{"compound": "tetragonal LaAgAl5", "space_group": "P4/mmm", "method": "r2SCAN", "formation enthalpy [eV atom⁻¹]": -0.2}
{"compound": "Y2CoNiB2N2", "space_group": "P-4m2", "method": "r2SCAN", "modulus of rigidity (G) [GPa]": 115, "E [GPa]": 290, "Poisson ratio (ν)": 0.26, "ρ_calc [g/cm³]": 6.37, "bulk modulus (K) [GPa]": 201, "elastic anisotropy index Aᵁ": 0.27}
{"compound": "orthorhombic In4SeS5", "space_group": "Pmmn", "method": "r²SCAN + SOC", "spin splitting of the valence band [meV]": 0.00, "valence-band spin-splitting coefficient α [eV Å]": 0.00, "spin-splitting energy ΔE (CB) [meV]": 0.00, "spin-splitting parameter α of the conduction band [eV Å]": 0.00}
{"compound": "rhombohedral MgCu6Al8", "space_group": "R-3", "method": "r2SCAN", "remark": "metallic, and in good metals electrons carry most of the heat", "K/G": 1.71, "v_l [km/s]": 6.50, "transverse sound velocity [km/s]": 3.72, "average acoustic velocity [km/s]": 4.14, "T_D [K]": 502, "minimum lattice thermal conductivity κ_min [W/m·K]": 1.3}
{"compound": "Pb2Eu2O7 pyrochlore", "method": "r2SCAN", "Eu local moment [μB]": 6.01}
{"compound": "rhombohedral CaIn2Sb2", "space_group": "R-3m", "method": "r²SCAN+rVV10", "Bader partial charge averaged over Ca sites [e]": 1.43, "Bader partial charge averaged over In sites [e]": 0.41, "Bader partial charge averaged over Sb sites [e]": -1.13}
{"compound": "rhombohedral Sr14Al8As3", "space_group": "R-3", "method": "r2SCAN", "Al 3p PDOS per atom integrated over occupied states": 2.9, "occupied Al 3p band center relative to the Fermi level [eV]": -2.02, "As 4s PDOS per atom integrated over occupied states": 1.8, "occupied As 4s band center relative to the Fermi level [eV]": -10.68, "As 4p PDOS per atom integrated over occupied states": 4.9, "occupied As 4p band center relative to the Fermi level [eV]": -2.67}
{"compound": "La4FeO8", "space_group": "Cmmm", "method": "r²SCAN+U", "electric field gradient (EFG) V_zz at iron nuclei [×10²¹ V/m²]": 10.7, "EFG asymmetry parameter η at the Fe site": 0.05}
{"compound": "monoclinic La6GeS3Cl2", "space_group": "C2/m", "method": "r²SCAN+rVV10", "nearest-neighbour La–S distance [Å]": 2.87, "nearest-neighbour La–Ge distance [Å]": 3.00, "nearest-neighbour La–Cl distance [Å]": 3.06}
{"compound": "monoclinic KSrFeBr5", "space_group": "C2/c", "method": "HSE06", "calculated direct gap E_g^dir [eV]": 3.63}
{"compound": "GdTiGe", "space_group": "P4/nmm", "method": "r2SCAN", "real part ε_1 of the complex permittivity for 633 nm light": 7.8, "absorptive part ε_2 of the complex permittivity for 633 nm light": 16}
{"compound": "tetragonal BaSrTcO4", "space_group": "I4mm", "method": "r2SCAN", "energy offset ΔE to the next same-spin valence band [eV]": 0.33}